r²SCAN+U (U by linear response) run on Cr5F12 (chromium fluoride) (space group C222, orthorhombic), element: Cr finished: Eg (r2SCAN+U, own U, V = 0) = 4.46 eV
r²SCAN+rVV10 run on Mg2CdMnTe4 (magnesium cadmium manganese telluride) (space group Pnma, orthorhombic) finished: mass density = 4.50 g/cc, E_coh = 3.05 eV atom⁻¹